DFT results

A nearest-neighbor Zr(Hf)–O(i) pair in o-hafnium(IV) oxide in Pca21, orthorhombic (charge 0, at a 3-fold site of O, C1 symmetry) was studied in RPBE at r2SCAN's lattice, where its length of the defect's O-O bond equals 1.462 Å.
Within HSE06 at r2SCAN's lattice, Hf on Y's site next to interstitial O in cubic Y2O3 in Ia-3 (charge +1, C1 symmetry) is found to have a length of the defect's O-O bond of 1.448 Å.
Within r2SCAN+rVV10, an O atom (in O3; bonded to O, and to Si of the surface) of reacted O3 (turned into CH3O3 (with CH3 from the slab, on Si)) on amorphous SiO2 with 2.1 OSiMe3 and 2.1 OH per nm² (coverage 0.69 per nm²) (remark: one small patch, and a learned potential made the glass; the surface is metastable, as it has a lower form; other products may be lower) is found to have an oxygen–oxygen bond length of 1.47 Å, an adsorbate–surface O–Si bond length of 1.68 Å and a height along the surface normal, measured from the adsorbate-free slab's topmost heavy atom of -0.5 Å.